DFT results

1. rhombohedral AlTiO3 (space group #148), Ti-site Sn (Sn_Ti), site fraction 1/8: r²SCAN mean density of states in a window of roughly ±0.4 eV centred on E$_F$ 0.133 states/eV per atom, spin polarization near E$_F$ 98.60 %, total spin magnetic moment of the cell 8 μB, maximum local spin moment 0.795 μB
2. CrWCN (space group Pmm2): PBEsol mean density of states in a window of roughly ±0.4 eV centred on E$_F$ 0.376 states/eV per atom, G$_H$ 260.0 GPa, E$_{VRH}$ 636.5 GPa, Poisson's ratio (Voigt–Reuss–Hill average) 0.224
3. Ti$_2$GeSi$_3$ (space group P2/c): r²SCAN mean density of states in a window of roughly ±0.4 eV centred on E$_F$ 0.335 states/eV per atom
4. calcite-type iron(III) borate (space group R-3c), Si$_\text{B}$ defect, 25% Si doping: vdW-DF-C09 (remark: not the ground state) mean density of states in a window of roughly ±0.4 eV centred on E$_F$ 0.525 states/eV per atom, spin polarization near E$_F$ -77.84 %, total spin magnetic moment of the cell 18.91 μB, maximum local spin moment 3.987 μB
5. TiNbSe$_2$Te$_2$ (space group Pm): optB88-vdW mean density of states in a window of roughly ±0.4 eV centred on E$_F$ 0.549 states/eV per atom
6. PtNiSi2 (space group Pmn21), In substituting for Si (site 2 of 2), 25% In: PBEsol (remark: doubtful) mean density of states in a window of roughly ±0.4 eV centred on E$_F$ 0.369 states/eV per atom
7. PdPtSi$_2$ (space group P2$_1$/m), Ag$_\text{Pt}$ defect, 25% Ag doping: r²SCAN mean density of states in a window of roughly ±0.4 eV centred on E$_F$ 0.269 states/eV per atom
8. Ca$_2$AuAgSb$_4$ (space group P-4m2), Ca$_\text{Sb}$[0] defect (site 1 of 3), 32-atom supercell: PW91 mean density of states in a window of roughly ±0.4 eV centred on E$_F$ 0.458 states/eV per atom